Computed values

SnGeS2Se2 (space group Pm), sheet, 3 layers by PBE+D3(BJ) → mean distance to the nearest neighbour 2.526 Å, height between the outermost atoms 14.78 Å, mean spacing of the layers 5.874 Å
tetragonal ZnCl2 (zinc chloride) (space group P4_2/nmc), two-dimensional structure, thickness of 5 layers by PBE+D3(BJ) → electron affinity 3.77 eV
rhombohedral Ti3SnO8 (space group R-3) by r2SCAN meta-GGA (remark: doubtful: it includes the strain energy of another functional's geometry) → energy of mixing from SnO2 and TiO2 in the Pa-3 structure 4.800 meV/atom
tetragonal KAg2SbTe4 (space group I-42m), (1 0 0) slab, film thickness 14.6 Å by RPBE → electron affinity 3.33 eV
orthorhombic Hf3CoPd2Ge3 (space group Amm2), (0 1 0) slab, film thickness 17.7 Å by GGA-PBE → density of states within about 0.2 eV of the Fermi level 0.531 states/eV per atom
Sc2AlN3, (10-10) thin film, roughly 8 Å in thickness, a {211} face of the cubic parent, outermost scandium substituted with lutetium by HSE06 hybrid DFT → theoretical smallest direct gap 1.268 eV
MgSn, (100) film, about 11 Å thick (on the ordered crystal's own axes), with Cd for the outermost Mg by DFT-LDA → work function 4.33 eV
Ta2NbCr3N6 (space group P31m) by GGA-PBEsol → formation energy -0.72 eV per atom
cubic BAs (space group F-43m), (110) surface, 10.2 Å film by DFT-LDA → electron affinity 4.84 eV
MoSi2-type Hf2Cu (space group I4/mmm), (110) surface, 11.0 Å film by GGA-PBEsol → work function 4.06 eV
cubic Li3Pb (space group Fm-3m), neutral lithium-site vacancy (V_Li) (next to 4 Li and 4 Pb), cell size N_atoms = 32 by LAK → density of states within about 0.4 eV of the Fermi level 0.309 states/eV per atom
Ga4PAsSb2 (space group Cm), (010) surface, 8.3 Å film by GGA-PBEsol → ionization potential 4.82 eV
hexagonal VTaC2 (space group P-6) by PET-OMat-S (machine-learned potential) → formation energy -0.06 eV per atom
tetragonal SrAu2O4 (space group I4_1/a), neutral strontium-site vacancy (V_Sr), cell size N_atoms = 28 by r2SCAN meta-GGA → theoretical widest gap near the Fermi level 1.556 eV, theoretical gap between filled and empty levels 0.000 eV
tetragonal NbCo2Ni (space group P4/mmm) by SevenNet-l3i5 (machine-learned potential) → shear modulus (Hill average) 60.13 GPa, Young's modulus (Hill average) 166.0 GPa, elastic constant C11 298.5 GPa, elastic constant C12 179.4 GPa, elastic constant C13 206.1 GPa, elastic constant C33 312.3 GPa
orthorhombic Ag6InSn (space group Pmm2) by AM05 → density of states within about 0.4 eV of the Fermi level 0.308 states/eV per atom